r2SCAN+U predicts that V2Si2O7 (space group P-1) has an energy gain of the FM state over the most stable alternative spin configuration of -1 meV per magnetic atom.
DFT (r2SCAN) predicts that the (201) surface plane of LiBaN (lithium barium nitride) (space group Pnma, #62) has a surface formation energy of 0.52 J m⁻².